First-principles data

Compound  Space group  System  Method  Remark  Defect formation energy [eV]
MoPO5  P4/n  neutral P on the Mo site, supercell size: 28 atoms, reference: pure elements  PBE  doubtful: it includes the strain energy of another functional's geometry  2.23
Si2CGe  P3m1  neutral Si on the Ge site (site 2 of 2), supercell size: 32 atoms, reference: pure elements  PBEsol  -  -0.29